Simulation summary

We ran r²SCAN+rVV10 on monoclinic Rb3BAs2 (C2/c) and found that its rigidity modulus is 6 GPa and its elastic modulus is 16 GPa.

When orthorhombic Pt3K2Ge3 (Cmcm) is calculated with r²SCAN, the cell volume per atom is 23.9 Å3/atom.

We ran r²SCAN on the (111) surface of TaCoGe (F-43m) (no spin) (remark: may be polar) and found that its surface energy σ is 2.56 J/m^2.

When monoclinic Mg5TeSe3S (P2_1) is calculated with r²SCAN, the minimum site-exchange energy of two unlike atoms is 1.75 eV.

When LiMnP3O9 (P-6c2) is calculated with r²SCAN+U, the maximum local moment m_max is 4.34 μB, the μ_0M_s is 0.00 T and the min(E_non-FM) − E_FM is -2 meV per magnetic atom.

When the cubic CoNbSi(100) surface (F-43m) (spin polarization neglected) is calculated with r²SCAN, the surface energy σ is 2.98 J/m^2.

When monoclinic InHfB (C2/m) (spin polarization neglected) is calculated with r²SCAN, the E_form is -0.59 eV per atom.

We ran r²SCAN on the orthorhombic NiScSi(101) surface (Pnma) (spin polarization neglected) and found that its surface energy σ is 1.51 J/m^2.